Calculated properties

MgZnS2 (space group I-42d)
functional: HSE06
calculated band gap: 3.95 eV

magnesium carbonate (space group Pnma)
functional: r2SCAN
calculated band gap: 5.40 eV

beryllium aluminium oxide (space group P63mc)
functional: HSE06
calculated band gap: 8.62 eV
measured: BeAl2O4 (Pnma): band gap 9.0 eV (approximate value)

Nb-Mo-Au compound Nb2MoAu (space group Ama2)
functional: r2SCAN
calculated band gap: 0.00 eV